aqueous oxidation of the Ge-Si bond of Ge(OH)2-Si on an edge of a ten-atom cage cut from silicon and capped with H, as on a (100) face, with Si elsewhere (a cluster model of SiGe) by peracetic acid, 3 additional explicit water molecules, 1 M etchant, stepwise oxidation; PBE0-D3(BJ)/SMD//B3LYP-D4 (remark: this method missed its lab check); ΔGRC relative to isolated reactants (T = 25 °C) 7.3 kJ mol⁻¹; Gibbs free energy of the first transition state (Si-O bond formation) relative to the separated reactants at 25 °C 91.4 kJ mol⁻¹; free energy of the intermediate before bond cleavage with respect to the isolated reactants at 25 °C 72.3 kJ mol⁻¹; Gibbs energy of the second transition state relative to the separated reactants (Ge-O forms, Ge-Si breaks and O-O breaks, 25 °C) 77.2 kJ/mol; relative free energy of the product complex (PC) at 25 °C, with the sum of the isolated reactants set to zero -408.9 kJ mol⁻¹
reaction Ir(EtCp)(chd)* + O* → Ir(cyclo[C(CHCH3)CHCHCHCH])(chd)* + OH* on Ir(111) precovered with 5.0 O per nm², 1.61 nm² cell, chd: 1,3-cyclohexadiene; rev-vdW-DF2 (remark: this method missed its lab check on clean surfaces' barriers; the clean surface's cell may differ in width); coverage-induced shift of the transition-state energy from its clean-surface value, both relative to the gas phase 0.15 eV
amorphous Zn2SiO4 with one added In atom, total charge +3, sample mean over the set of cells; DFT-r2SCAN (remark: a learned potential made the glass); QTAIM charge of In at the start of migration 2.05 e; net spin moment at the initial site of the migration path 0.0 μ_B; nearest-neighbour distance of In in the initial state of migration 2.05 Å; network deformation energy of the glass in the initial configuration of the diffusion hop 5.43 eV
HfSSe (Se-Hf-S from the top) on GaSe in the AbbA BaC stacking, site letters run upward, cations lowercase and anions uppercase, layers constrained to equal in-plane lattice constants; r2SCAN+rVV10 (remark: not checked against measurements); interlayer distance between facing atomic planes 3.231 Å; ΔV (top vacuum − bottom vacuum) -90.1 mV; rigid-layer shear (C) mode frequency 11.4 1/cm; wavenumber of the rigid-layer breathing mode 26.1 1/cm; Δne transferred from the lower to the upper layer 0.69 ×10¹² cm⁻²